Computed values

B4N2PAs (space group P3m1, #156), under an applied pressure of 12 GPa by HISS → volume 9 Å³ per atom
LaAg2Au2In (space group Imm2, #44) by PBEsol → elastic Debye temperature 205.4 K
AgAuAl2O4 (space group P-6m2), +3% uniaxial strain along [0001] by r2SCAN → theoretical smallest direct gap 2.177 eV
ordered Ti0.5Zr0.5S1.5Se0.5 (space group Cm, #8) by B3PW91 → theoretical smallest direct gap 1.362 eV
Sc2IrAg (space group P4/mmm) by OFR2 → density of states within about 0.2 eV of the Fermi level 0.586 states/eV per atom, mean Fermi velocity 4.040 10⁵ m/s
KAg3SnSe4 (space group P-43m, #215) by GAM → mean electron effective mass 0.22 electron masses
LiCo2GaO4 (space group I-42m, #121) by ωB97X → theoretical band gap 8.1 eV
In2P2S2Te5Se (space group P1) by PET-OMAD-S+D3(BJ) (machine-learned potential) → formation energy -0.1 eV per atom
AlBSb2 (space group P-4m2, #115) by r2SCAN0 → theoretical band gap 1.5 eV
MgCd2S2Se (space group Imm2, #44) by LDA → theoretical band gap 1.3 eV
W3Li2 (space group I4/mmm) by r2SCAN (remark: doubtful: two programs disagree under PBEsol) → lattice constant c 16.52 Å
Cu2AlBSe4 (space group I-4, #82), under uniaxial strain of +1.5% in the [001] direction by r2SCAN → volume 19 Å³ per atom
ZrSnTaSe4Te2 (space group Cm) by HISS → theoretical band gap 0.0 eV
AgInAu2Sn2 (space group R3m, #160) by MACE-MPA-0 (machine-learned potential) → shear modulus (Hill average) 11.19 GPa, Young's modulus (Hill average) 31.59 GPa, elastic constant C11 75.13 GPa, elastic constant C12 53.16 GPa, elastic constant C13 49.44 GPa, elastic constant C33 77.89 GPa
CoPt3Al4 (space group R3), at 1.5 GPa by EAM (force field) → volume 15 Å³ per atom
Sr3Ti2ZrO9 (space group P-3m1), -1.2% biaxial strain in the (0001) plane by r2SCAN (remark: without LO-TO splitting) → highest zone-center phonon frequency 873 cm⁻¹